Cu2Si [Fm-3m] / r2SCAN-L / calculated electronic band gap 0.00 eV
In5NP2As2 [R3m], at p = 4 GPa / GAM / calculated electronic band gap 0.00 eV
AgLi3Cl4 [R3m], (0001) biaxial strain, ε = +1% / GW (G₀W₀@HSE06) / calculated electronic band gap 5.54 eV
Hf2Mg2AsP3 [Pm], at p = 1.5 GPa / r2SCAN+D3(BJ) / calculated electronic band gap 0.00 eV
Ni3PdSi4 [Amm2], +2% biaxial (100) strain at constant perpendicular cell length / HSE12s / calculated electronic band gap 0.00 eV
InAl3AsSb3 [Cm], +3% biaxial strain in the (001) plane / HSE06 / calculated electronic band gap 0.75 eV
Ca2MgSe3 [Immm] / revM06 / calculated electronic band gap 4.82 eV
Cd2GeSe4 [I-42m] / HSE06 / calculated electronic band gap 2.30 eV
AuPtAg10 [Fmmm] / vdW-DF-cx / calculated electronic band gap 0.00 eV
Cd2Hg2ZnTe5 [R3m] / HSEsol / calculated electronic band gap 0.69 eV
Al2InSc2N5 [R3m] / GW (G₀W₀@r2SCAN) / calculated electronic band gap 1.98 eV
KScF4 [P4/mmm] / DD-PBE0 / calculated electronic band gap 10.75 eV
CaCsBr3 [P4/mbm] / GW (G₀W₀@r2SCAN) / calculated electronic band gap 7.10 eV
Al2In2P3As [R3m], (0001) biaxial strain, ε = +1.5% / optB86b-vdW / calculated electronic band gap 0.71 eV
Cd3Hg2S2Te3 [Imm2] / PBEsol / calculated electronic band gap 0.00 eV
CoYC [P42/mmc] / PBEsol+SOC / calculated electronic band gap 0.00 eV [measured: band gap 0 eV (a metal, no gap)]
Ge2SSe3 [Cm], -3.6% biaxial (001) strain at constant perpendicular cell length / r2SCAN+D3(BJ) / calculated electronic band gap 1.20 eV
Al4Rh3W [Pmmm] / optB88-vdW / calculated electronic band gap 0.00 eV
LuCsS2 [P63/mmc] / r2SCAN+D3(BJ)-ATM / calculated electronic band gap 2.48 eV
CdLi2SiSe2STe [Cm] / LDA / calculated electronic band gap 1.43 eV
Ag3CuNi [Cm], at p = 4 GPa / AM05 / calculated electronic band gap 0.00 eV
CuAu-type GaInAs2 / PBE0-1/3 / calculated electronic band gap 1.71 eV [measured: Ga0.5In0.5As (alloy, F-43m): band gap 0.81 eV]
hexagonal WSi2 [P6222], -1% biaxial strain in the (10-10) plane / LDA (VWN) / calculated electronic band gap 0.00 eV [measured: WSi2 (hexagonal, P6222): band gap 0.4 eV (film, resistivity vs temperature)]
AuRbC2 [P4/mmm], uniaxial strain ∥ [001]: -3% / TPSS / calculated electronic band gap 1.90 eV